First-principles data

crystal & system & method & remark & d_Pb–N (3 nearest N) [Å] & spring constant along the Pb–N axis for each of the 3 nearest N atoms [eV/Å²] & 4th shortest Pb–N interatomic distance [Å] & k_stretch(Pb–N) for the 4th nearest N [eV/Å²] \\
\hline
gallium mononitride & Pb-for-Ga substitution (Pb_{Ga}), charge +1 & r²SCAN & - & 2.13 & 11.1 & 2.14 & 10.4 \\
aluminium nitride & Pb-for-Al substitution (Pb_{Al}), charge +1 & HSE06 & from a small supercell, whose images affect the defect strongly & 2.09 & 13.2 & 2.12 & 11.1 \\